Compound	Space group	Case	Theory	Remark	Result
nickel orthosilicate spinel	-	$\mathrm{Hf_{Ni}}$, site fraction 1/8	HLE17	-	net spin moment of the cell 12 μB; largest spin moment on one atom 1.570 μB
Ag$_2$V$_3$S$_6$Te	P$\bar{6}$2m	$\mathrm{Zn_{Ag}}$, site fraction 1/6	OFR2	doubtful: it includes the strain energy of another functional's geometry	substitution energy -0.20 eV
CuAl$_7$	Fm$\bar{3}$m	$\mathrm{Ag_{Cu}}$, 25% Ag substitution	r2SCAN	-	lattice constant a 7.911 Å; mean distance from the doped site to its 12 nearest neighbours 2.851 Å; change in volume per atom 1.297 %
La$_4$Zn$_8$In$_3$Ga	Fmm2	-	SevenNet-0 (machine-learned potential)	-	transverse speed of sound in a polycrystal 1.114 km/s; elastic Debye temperature 134.2 K
Ru$_2$Al$_3$	I4/mmm	$\mathrm{Sb_{Ru}}$, site fraction 1/10	SCAN	doubtful: the average over energy may be far from the value at the Fermi level itself, and can even change the other way	density of states within about 0.4 eV of the Fermi level 0.276 states/eV per atom
Y$_2$VIr$_3$	R$\bar{3}$m	$\mathrm{Ta_{V}}$, site fraction 1/4	r2SCAN	-	lattice constant a 5.583 Å; lattice constant c 11.99 Å; mean distance from the doped site to its 6 nearest neighbours 2.614 Å; change in volume per atom 1.483 %
(100) VPd surface	P4/nmm	d$_{slab}$ = 9.2 Å	PET-OMat-S (machine-learned potential)	-	surface energy 1.91 J/m2
ZrNbMn2	Fm-3m	(110) surface, 8.7 Å film	r2SCAN	-	density of states within about 0.2 eV of the Fermi level 0.863 states/eV per atom; spin polarisation near the Fermi level -17.25 %; largest spin moment on one atom 3.490 μB
beta-W-type Nb$_3$In	-	vanadium at the indium position, 12.5% V substitution	HISS	-	density of states within about 0.4 eV of the Fermi level 0.857 states/eV per atom
Ru3Co5	Pmm2	-	MACE-MPA-0 (machine-learned potential)	-	bulk modulus 233 GPa
Au$_5$Zn$_4$Al	P4/mmm	-	HISS	-	theoretical band gap 0.00 eV
NiHfAs$_2$	-	film, in (001) orientation,, around 13 Å in thickness, indices relative to the ordered structure's axes, outermost As exchanged for Bi	PBEsol	-	work function 4.16 eV
L12 Ni$_3$Ge	-	$\mathrm{Mn_{Ge}}$, site fraction 1/8	r2SCAN	-	lattice constant a 3.537 Å; mean distance from the doped site to its 12 nearest neighbours 2.514 Å; change in volume per atom 0.333 %
Mg$_3$CdSe$_4$	P$\bar{4}$3m	$\mathrm{As_{Se}}$, site fraction 1/16	optB88-vdW	doubtful: it includes the strain energy of another functional's geometry	substitution energy 2.80 eV
Pb3SnS3Se	Cm	neutral Pb-on-Sn antisite (next to 6 S), 48-atom cell	r2SCAN	-	theoretical widest gap near the Fermi level 0.205 eV; theoretical gap between filled and empty levels 0.205 eV
Sc4Si3	I-43d	Ge substituting for Si, 1 in 12	PBEsol	-	density of states within about 0.4 eV of the Fermi level 0.519 states/eV per atom